Calculated properties

According to ωB97X-D3(BJ), the product adduct in the gas-phase ligand-exchange reaction of NbCl5 with In(CH3)3 to give Nb(CH3)Cl4 and In(CH3)2Cl (singlet) has a Nb-Cl distance (bond that the reaction breaks) of 2.55 Å, a Nb-Cl Mayer bond order (bond that the reaction breaks) of 0.68, a In-C distance (bond that the reaction breaks) of 3.85 Å, a In-C Mayer bond order (bond that the reaction breaks) of 0.00, a Nb-C distance (bond that the reaction forms) of 2.15 Å and a Nb-C Mayer bond order (bond that the reaction forms) of 1.13.
According to ωB97X-D3(BJ), the product adduct in the gas-phase ligand-exchange reaction of NbCl5 with Ga(CH3)3 to give Nb(CH3)Cl4 and Ga(CH3)2Cl (singlet) has a Nb-Cl distance (bond that the reaction breaks) of 2.59 Å, a Nb-Cl Mayer bond order (bond that the reaction breaks) of 0.62, a Ga-C distance (bond that the reaction breaks) of 3.74 Å, a Ga-C Mayer bond order (bond that the reaction breaks) of 0.00, a Nb-C distance (bond that the reaction forms) of 2.15 Å and a Nb-C Mayer bond order (bond that the reaction forms) of 1.12.
At the ωB97X-D3(BJ) level, the product adduct in the gas-phase ligand-exchange reaction of NbHCl4 with AlH3 to give NbH2Cl3 and AlH2Cl (singlet) shows a Nb-Cl distance (bond that the reaction breaks) of 4.20 Å, a Nb-Cl Mayer bond order (bond that the reaction breaks) of 0.00, a Al-H distance (bond that the reaction breaks) of 1.70 Å, a Al-H Mayer bond order (bond that the reaction breaks) of 0.42, a Nb-H distance (bond that the reaction forms) of 1.85 Å and a Nb-H Mayer bond order (bond that the reaction forms) of 0.51.